{"compound": "a C dangling bond (backed by three Si) with added NH2 near the interface of SiO2 on the polar faces of 4H-SiC", "system": "0.9 Å into the 4H-SiC from interface 2, the C face, (000-1), of 4H-SiC against SiO2", "method": "TASK", "remark": "one site in one model; shallow levels aren't counted; a lower structure may be missing", "trap charge state in equilibrium with EF at Ev of 4H-SiC [e]": 1, "stable charge state at the CBM of 4H-SiC [e]": 0.00}